Calculations on In3Ga2AlAsN5 (P3m1) with PBEsol yield a formation energy referenced to the P3m1 phases of In3Ga2AlAs6 and In3Ga2AlN6 of 146.4 meV/atom.